{"compound": "thallium(III) fluoride (TlF3)", "space_group": "Pnma", "system": "(010)-oriented surface, d_slab = 10.6 Å", "method": "PBEsol", "computed minimum direct band gap [eV]": 1.917}
{"compound": "NbCrTe5", "space_group": "P21/m", "method": "MS-B86bl", "net magnetic moment μ [μB per atom]": 0.4}
{"compound": "Nb4V2C3", "system": "(10-10)-oriented film, thickness ≈ 9 Å, indexed as {11-20} in the underlying hexagonal cell", "method": "PBEsol", "unit cell dimension a [Å]": 4.810, "unit-cell parameter b [Å]": 5.258, "average distance from each atom to its closest neighbor [Å]": 2.045, "vertical height h between the lowest and highest atoms [Å]": 7.558}
{"compound": "ZnCd3Hg2S6", "space_group": "P1", "method": "PBEsol", "average volume per atom [Å³/atom]": 24}
{"compound": "Ca3Mg7Ag4", "space_group": "C2/m", "system": "neutral Mg interstitial, 42-atom cell", "method": "r²SCAN", "electronic DOS in a window of about ±0.4 eV centered on the Fermi energy [states/eV per atom]": 0.493}
{"compound": "SrPb2F6", "space_group": "Immm", "system": "(100) surface, 8.3 Å film", "method": "PET-MAD-S 1.6 (machine-learned potential)", "surface energy [J m⁻²]": 0.4}
{"compound": "(11-20)-oriented Sc4GaC2Sb surface", "space_group": "P-6m2", "system": "d_slab = 6.6 Å", "method": "r2SCAN+SOC", "electronic DOS in a window of about ±0.2 eV centered on the Fermi energy [states/eV per atom]": 0.193}
{"compound": "GeSiC3", "space_group": "Imm2", "method": "GFN1-xTB (tight binding)", "remark": "doubtful: the average over energy may be far from the value at the Fermi level itself, and can even change the other way", "electronic DOS in a window of about ±0.4 eV centered on the Fermi energy [states/eV per atom]": 0.077}
{"compound": "Ni2AuIn", "space_group": "P4/mmm", "system": "Ag incorporated on the Au sublattice, site fraction 1/8", "method": "r²SCAN", "unit cell dimension a [Å]": 4.002, "c lattice constant [Å]": 3.586, "⟨d⟩ from the doped site to its 12 NNs [Å]": 2.737, "ΔV_atom/V_atom [%]": -0.045}
{"compound": "FrICl2", "space_group": "R-3m", "method": "PBEsol", "bulk modulus [GPa]": 12}
{"compound": "Ti3Co4Cu", "space_group": "R-3m", "method": "r²SCAN", "electronic DOS in a window of about ±0.4 eV centered on the Fermi energy [states/eV per atom]": 0.728}
{"compound": "SbAsO3", "space_group": "P21/c", "method": "HISS", "computed band gap [eV]": 5.1}